Computed values

Crystal & Space group & System & Theory & Remark & Result \\
\hline
rhombohedral Pb$_{4}$SnS$_{4}$Se & R$\bar{3}$m, #166 & -2% biaxial strain in the (0001) plane & PET-MAD-S 1.6 (machine-learned potential) & - & lowest optical phonon frequency at Γ (imaginary shown as negative) 28.76 cm⁻¹ \\
cubic PdCu$_{7}$ & Fm$\bar{3}$m, #225 & - & GFN1-xTB (tight binding) & - & lowest optical phonon frequency at Γ (imaginary shown as negative) 70.79 cm⁻¹ \\
hexagonal zinc monoxide (ZnO) & P6$_{3}$mc, #186 & +1% biaxial strain in the (11-20) plane & GGA-PBEsol & - & lowest optical phonon frequency at Γ (imaginary shown as negative) 29.80 cm⁻¹ \\
orthorhombic CoIrGe$_{2}$ & Pmn2$_{1}$, #31 & -1% uniaxial strain along [010] & GGA-PBEsol & - & lowest optical phonon frequency at Γ (imaginary shown as negative) 75.63 cm⁻¹ \\
CSi3 & P-6m2 & +2.25% biaxial strain in the (0001) plane & r²SCAN & - & lowest optical phonon frequency at Γ (imaginary shown as negative) 92.48 cm⁻¹ \\
Sn7Se5Te2 & R-3m & +2.25% shear strain between [11-20] and [0001] & GGA-PBEsol & - & lowest optical phonon frequency at Γ (imaginary shown as negative) 13.65 cm⁻¹ \\
Ga3InNAs3 & Amm2 & - & PET-MAD-S 1.6 (machine-learned potential) & - & lowest optical phonon frequency at Γ (imaginary shown as negative) -74.51 cm⁻¹ \\
rhombohedral KReCl$_{6}$ & R$\bar{3}$, #148 & - & GGA-PBEsol & - & lowest optical phonon frequency at Γ (imaginary shown as negative) 40.46 cm⁻¹ \\
Ca2SeH2 & I4/mmm & - & DFT-LDA & - & lowest optical phonon frequency at Γ (imaginary shown as negative) 134.1 cm⁻¹ \\
Rb₂InBiI₆ & R3 & at 4 GPa & r²SCAN & - & lowest optical phonon frequency at Γ (imaginary shown as negative) 18.87 cm⁻¹ \\
trigonal KLiCdTe$_{2}$ & P3m1, #156 & - & PET-MAD-S 1.6 (machine-learned potential) & - & lowest optical phonon frequency at Γ (imaginary shown as negative) 39.92 cm⁻¹; isotropic average of the lattice thermal conductivity tensor at 300 K 1.668 W/m-K; lattice thermal conductivity perpendicular to the c axis at 300 K 2.018 W/m-K; κ$_{ph}$ ∥ c at 300 K 0.968 W/m-K; κ$_{l}$,avg (300 K, no isotope scattering) 1.692 W/m-K \\
SiSe2 & Ibam & - & r²SCAN+D3(BJ) & doubtful: it relaxed to a cell whose proportions differ from the given one's by over 8% & lowest optical phonon frequency at Γ (imaginary shown as negative) 51.75 cm⁻¹ \\
BaSr4N2O2 & C2/m & - & MACE-MPA-0 (machine-learned potential) & - & lowest optical phonon frequency at Γ (imaginary shown as negative) -46.69 cm⁻¹ \\
Ti4ZnInO2 & P-6m2 & +1.2% biaxial strain in the (10-10) plane & r²SCAN & - & lowest optical phonon frequency at Γ (imaginary shown as negative) 69.70 cm⁻¹ \\
rhombohedral ZrNbMoP$_{3}$ & R3, #146 & - & HSE & - & lowest optical phonon frequency at Γ (imaginary shown as negative) 191.7 cm⁻¹ \\
orthorhombic HfNb$_{5}$Pd$_{2}$ & Immm, #71 & - & r²SCAN & - & lowest optical phonon frequency at Γ (imaginary shown as negative) 64.93 cm⁻¹ \\
orthorhombic ordered CsAuSe$_{1.5}$S$_{0.5}$ & Amm2, #38 & - & PET-OMat-S (machine-learned potential) & - & lowest optical phonon frequency at Γ (imaginary shown as negative) 17.39 cm⁻¹ \\
tetragonal YRh$_{2}$Sn & I4/mmm, #139 & - & GGA-PBEsol & - & lowest optical phonon frequency at Γ (imaginary shown as negative) 125.1 cm⁻¹ \\
tetragonal Lu$_{2}$Zn$_{2}$AsSbO$_{2}$ & P4mm, #99 & - & r²SCAN & - & lowest optical phonon frequency at Γ (imaginary shown as negative) 38.27 cm⁻¹; isotropic average of the lattice thermal conductivity tensor at 300 K 3.007 W/m-K; lattice thermal conductivity perpendicular to the c axis at 300 K 3.801 W/m-K; κ$_{l}$,avg (300 K, no isotope scattering) 3.017 W/m-K \\
tetragonal In$_{2}$B$_{3}$N$_{5}$ & I$\bar{4}$m2, #119 & at 2 GPa & r²SCAN & - & lowest optical phonon frequency at Γ (imaginary shown as negative) 37.68 cm⁻¹ \\
rhombohedral BaCdS$_{2}$ & R$\bar{3}$m, #166 & - & GGA-PBEsol & - & lowest optical phonon frequency at Γ (imaginary shown as negative) 57.74 cm⁻¹; average electronic part of the relative permittivity 4.005; orientationally averaged refractive index in the long-wavelength limit 2.001; extraordinary minus ordinary refractive index 0.370 \\
orthorhombic Sc$_{4}$As$_{3}$S & Cmmm, #65 & +2% biaxial strain in the (001) plane & r²SCAN & - & lowest optical phonon frequency at Γ (imaginary shown as negative) 113.4 cm⁻¹ \\
SiGe7 & P-4m2 & -3% uniaxial strain along [110], other dimensions held & HSE & - & lowest optical phonon frequency at Γ (imaginary shown as negative) 74.03 cm⁻¹ \\
tetragonal Ca$_{3}$PN$_{3}$ & P4/mmm, #123 & - & HSE & - & lowest optical phonon frequency at Γ (imaginary shown as negative) -648.5 cm⁻¹ \\